Simulation summary

formula  method  remark  result
single Al adatom on 3% biaxially tensile-strained Cu(100)  transition-state theory on RPBE with r2SCAN+rVV10's prefactor  not checked against measurements  rate per path of hopping in the easiest direction (25 °C) 8100 s⁻¹; rate per path of hopping in the easiest direction (100 °C) 500000 s⁻¹; rate per path of hopping in the easiest direction (250 °C) 5.5e+07 s⁻¹; rate per path of hopping in the easiest direction (400 °C) 7.5e+08 s⁻¹
one Au adatom on monolayer WS2 stretched biaxially by 3%  transition-state theory on HSE06//r2SCAN+rVV10  the same calculation in r2SCAN+rVV10 missed its lab check on barriers; the prefactor is assumed, and may be tenfold off  rate per path of hopping in the easiest direction (25 °C) 1.8e+11 s⁻¹
single Na adatom on F-terminated Si(111) (one F per surface Si atom)  transition-state theory on r2SCAN+rVV10  this method missed its lab check on barriers; may depend on the cell and k-mesh; an idealized termination  rate per path of hopping in the easiest direction (25 °C) 1.6e+09 s⁻¹; rate per path of hopping in the easiest direction (100 °C) 7.4e+09 s⁻¹; rate per path of hopping in the easiest direction (250 °C) 4.3e+10 s⁻¹; rate per path of hopping in the easiest direction (400 °C) 1.2e+11 s⁻¹
isolated B adatom on Os(0001)  transition-state theory on r2SCAN+rVV10  this method missed its lab check on barriers  rate per path of hopping in the easiest direction (25 °C) 220 s⁻¹; rate per path of hopping in the easiest direction (100 °C) 31000 s⁻¹; rate per path of hopping in the easiest direction (250 °C) 8.5e+06 s⁻¹; rate per path of hopping in the easiest direction (400 °C) 1.9e+08 s⁻¹
a single Pt adatom on monolayer 1T-SnS2  transition-state theory on rev-vdW-DF2 with r2SCAN+rVV10's prefactor  the same calculation in r2SCAN+rVV10 missed its lab check on barriers  rate per path of hopping in the easiest direction (25 °C) 2.8e-16 s⁻¹; rate per path of hopping in the easiest direction (100 °C) 1.4e-10 s⁻¹; rate per path of hopping in the easiest direction (250 °C) 0.00042 s⁻¹; rate per path of hopping in the easiest direction (400 °C) 1.7 s⁻¹
isolated Ti adatom on single-layer WSe2  transition-state theory on rev-vdW-DF2 with r2SCAN+rVV10's prefactor  the same calculation in r2SCAN+rVV10 missed its lab check on barriers; a closer site of lower spin may have been missed  rate per path of hopping in the easiest direction (25 °C) 1.8e+06 s⁻¹; rate per path of hopping in the easiest direction (100 °C) 4.3e+07 s⁻¹; rate per path of hopping in the easiest direction (250 °C) 1.5e+09 s⁻¹; rate per path of hopping in the easiest direction (400 °C) 1.1e+10 s⁻¹
isolated Y adatom on Rh(111)  transition-state theory on PBEsol  the same calculation in r2SCAN+rVV10 missed its lab check on barriers  rate per path of hopping in the easiest direction (25 °C) 1.4e+09 s⁻¹; rate per path of hopping in the easiest direction (100 °C) 6e+09 s⁻¹; rate per path of hopping in the easiest direction (250 °C) 3.1e+10 s⁻¹; rate per path of hopping in the easiest direction (400 °C) 7.5e+10 s⁻¹
one adsorbed Al atom on the bare (100) surface of MgO  transition-state theory on rev-vdW-DF2 with r2SCAN+rVV10's prefactor  the same calculation in r2SCAN+rVV10 missed its lab check on barriers  rate per path of hopping in the easiest direction (25 °C) 1.6e+06 s⁻¹; rate per path of hopping in the easiest direction (100 °C) 3e+07 s⁻¹; rate per path of hopping in the easiest direction (250 °C) 8.8e+08 s⁻¹; rate per path of hopping in the easiest direction (400 °C) 5.7e+09 s⁻¹